Simulation summary

orthorhombic LaGaO3 (Pnma), holes
functional: HSE06 + spin-orbit coupling
S (600 K, doping 1e+18 cm⁻³): 843 uV/K
S (600 K, doping 1e+19 cm⁻³): 645 uV/K
S (600 K, doping 1e+20 cm⁻³): 446 uV/K
S (600 K, doping 1e+21 cm⁻³): 249 uV/K

BaAl₄S₇ (Pmn2₁), p-type transport
functional: r2SCAN + spin-orbit coupling
S (600 K, doping 1e+18 cm⁻³): 682 uV/K
S (600 K, doping 1e+19 cm⁻³): 484 uV/K
S (600 K, doping 1e+20 cm⁻³): 286 uV/K
S (600 K, doping 1e+21 cm⁻³): 99 uV/K

NaH (Fm-3m), electrons
functional: HSE06 + spin-orbit coupling
S (600 K, doping 1e+18 cm⁻³): -635 uV/K
S (600 K, doping 1e+19 cm⁻³): -437 uV/K
S (600 K, doping 1e+20 cm⁻³): -244 uV/K
S (600 K, doping 1e+21 cm⁻³): -86 uV/K

Sr₂YTaO₆ (I4/m), electrons as charge carriers
functional: HSE06 + spin-orbit coupling
S (600 K, doping 1e+18 cm⁻³): -681 uV/K
S (600 K, doping 1e+19 cm⁻³): -484 uV/K
S (600 K, doping 1e+20 cm⁻³): -293 uV/K
S (600 K, doping 1e+21 cm⁻³): -121 uV/K

PdSb2S4 (P21/c), electrons
functional: HSE06 + spin-orbit coupling
S (600 K, doping 1e+18 cm⁻³): -714 uV/K
S (600 K, doping 1e+19 cm⁻³): -516 uV/K
S (600 K, doping 1e+20 cm⁻³): -320 uV/K
S (600 K, doping 1e+21 cm⁻³): -136 uV/K

BiSb₃Te₆ (Cm), electrons as charge carriers
functional: HSE06 + spin-orbit coupling
S (600 K, doping 1e+18 cm⁻³): 19 uV/K
S (600 K, doping 1e+19 cm⁻³): -114 uV/K
S (600 K, doping 1e+20 cm⁻³): -91 uV/K

Ba₃TiS₅ (I4/mcm), electrons as charge carriers
functional: HSE06 + spin-orbit coupling
S (600 K, doping 1e+18 cm⁻³): -680 uV/K
S (600 K, doping 1e+19 cm⁻³): -482 uV/K
S (600 K, doping 1e+20 cm⁻³): -287 uV/K
S (600 K, doping 1e+21 cm⁻³): -98 uV/K

Cd₂OS (I4̄2d), electrons as charge carriers
functional: r2SCAN + spin-orbit coupling
remark: The undoped crystal's own electrons and holes change the coefficient by 10 μV/K or more up to 10¹⁸ per cm³ at 900 K, and the second set's often at heavier doping and lower temperature too. Those values hang on the gap, and on giving electrons and holes the same relaxation time. r2SCAN usually makes a gap too narrow. HSE06 gives these bands a gap of 1.33 eV
S (600 K, doping 1e+18 cm⁻³): -313 uV/K
S (600 K, doping 1e+19 cm⁻³): -141 uV/K
S (600 K, doping 1e+20 cm⁻³): -48 uV/K

ordered Mg₀.₅Zn₀.₅S (Pmn2₁), p-type transport
functional: r2SCAN + spin-orbit coupling
S (600 K, doping 1e+18 cm⁻³): 703 uV/K
S (600 K, doping 1e+19 cm⁻³): 505 uV/K
S (600 K, doping 1e+20 cm⁻³): 312 uV/K
S (600 K, doping 1e+21 cm⁻³): 143 uV/K

Sr2YSbO6 (P21/c), holes
functional: r2SCAN + spin-orbit coupling
remark: The holes are so heavy that they may hop rather than move in bands, which the calculation assumes
S (600 K, doping 1e+18 cm⁻³): 868 uV/K
S (600 K, doping 1e+19 cm⁻³): 670 uV/K
S (600 K, doping 1e+20 cm⁻³): 472 uV/K
S (600 K, doping 1e+21 cm⁻³): 274 uV/K

Cu3TaTeSe2S (Cm), holes
functional: HSE06 + spin-orbit coupling
S (600 K, doping 1e+18 cm⁻³): 520 uV/K
S (600 K, doping 1e+19 cm⁻³): 326 uV/K
S (600 K, doping 1e+20 cm⁻³): 162 uV/K
S (600 K, doping 1e+21 cm⁻³): 87 uV/K

Zn₂InAsO₆ (C2/c), p-type transport
functional: r2SCAN + spin-orbit coupling
S (600 K, doping 1e+18 cm⁻³): 849 uV/K
S (600 K, doping 1e+19 cm⁻³): 651 uV/K
S (600 K, doping 1e+20 cm⁻³): 453 uV/K
S (600 K, doping 1e+21 cm⁻³): 262 uV/K